DFT results

| formula | case | method | remark | stable charge state q at E_F = E_V (Al0.25Ga0.75N) [e] | favored charge state under n-type-limit conditions, E_F = E_C of Al0.25Ga0.75N [e] |
|---|---|---|---|---|---|
| dangling bond on an N atom bonded to two Si, near Si3N4/polar-Al0.25Ga0.75N interfaces | 2.6 Å into the amorphous Si3N4 from interface 2, the N face, (000-1), of Al0.25Ga0.75N against Si3N4 | DFT (r2SCAN) | one site in one model; shallow levels aren't counted | 1 | -1 |